First-principles data

We ran HSE06 on missing O atom near the interface of amorphous La2O3 with amorphous SiO2 (3.1 Å deep in a-La2O3, measured from interface 1) (remark: one site in one model; the glass itself may hold the carrier; a lower structure may be missing; this method missed its lab check) and found that its Fermi level above the amorphous La2O3 VBM at which charge states +2 and +1 have equal formation energy is 3.81 eV.
We ran HISS on V_O–N complex near the a-La2O3/a-HfO2 interface (0.5 Å deep in a-HfO2, measured from interface 1) (remark: one site in one model; includes a wider rearrangement of the stack; the same calculation in HSE06 missed its lab check) and found that its Fermi level above the amorphous La2O3 VBM at which charge states +5 and +4 have equal formation energy is 1.63 eV, its Fermi level above the amorphous La2O3 VBM at which charge states +4 and +3 have equal formation energy is 2.16 eV, its Fermi level above the amorphous La2O3 VBM at which charge states +4 and -1 have equal formation energy is 2.28 eV, its Fermi level above the amorphous La2O3 VBM at which charge states +3 and +1 have equal formation energy is 2.29 eV and its Fermi level above the amorphous La2O3 VBM at which charge states +1 and -1 have equal formation energy is 2.32 eV.